DFT results

HSE06 gives a fluorine atom occupying a carbon lattice site neighboring a vacant silicon site (F_C–Va_Si) in 4H-silicon carbide (hk configuration, C(h) and Si(k) sites, total magnetic moment 1 μ_B for q = 0 and 0 μ_B for q = -1) (remark: such values missed their lab check) an emission linewidth at 0 K for electron capture by the 0 charge state of 0.42 eV.